hydroxylated α-Al2O3(0001) surface with 15.3 bridging OH groups per nm², band of the antisymmetric deformation of CH3 bonded to Si (4 modes per cell) at the reacting site after the step O-H* + O-SiMe2(NMe2)* → (O)2SiMe2* + HNMe2 (earlier: SiMe2(NMe2)2 binds at O-H and loses NMe2 as HNMe2), in-plane cell area of 1.4 nm²
functional: rev-vdW-DF2
remark: not checked against measurements; the product may have lower forms
out-of-plane IR intensity per cell: 2.6 km/mol